Simulation summary

compound, symmetry, system, method, remark, result
monoclinic Rb₂MoO₂S₂(001), "C2/c, monoclinic", 12.7 Å slab, optB88-vdW, -, EA 3.42 eV
rhombohedral FeCo₂NiSe₆, "R3, rhombohedral", "Mg_Co (site 2 of 2), 1 of 6 replaced", DFT (r2SCAN), doubtful, lattice parameter a 6.202 angstrom; unit cell dimension c 16.08 angstrom; mean dopant–neighbour distance over the 6 closest atoms 2.643 angstrom; relative change in volume per atom 7.153 %
triclinic Hf₃Ta₂S₂Se₈, "P1, triclinic", -, MVS, -, DOS within ~0.4 eV of EF 0.270 states/eV per atom
triclinic SrMg₁₁Ni, "P-1, triclinic", "neutral V_Mg (next to 10 Mg), 26-atom supercell", DFT (r2SCAN), -, average outward relaxation of the first-neighbor shell around the defect -0.041 angstrom; displacement d_max of the most displaced host atom 0.236 angstrom
AlSe, R-3m, -, r2SCAN+D3(BJ), -, volume per atom 25.0 A^3/atom
cubic ordered Mn₃Ge₀.₅Si₀.₅, "Pm-3, cubic", -, DFT (r2SCAN), "doubtful: the run may have ended in a false, metastable or unconverged electronic or spin state", lattice parameter a 4.536 angstrom; ρ 7.659 g/cm3; mean nearest-neighbour (NN) spacing 2.320 angstrom; average distance from Si to its 12 nearest neighbors 2.531 angstrom
tetragonal YTi₂Ga₂, "I4/mmm, tetragonal", -, DFT (PBEsol), -, bulk modulus B0 95 GPa
rhombohedral CdGa₄Sb₄S(11-20), "R3m, rhombohedral", 6.4 Å slab, hybrid DFT (HSE06), -, computed electronic band gap 0.89 eV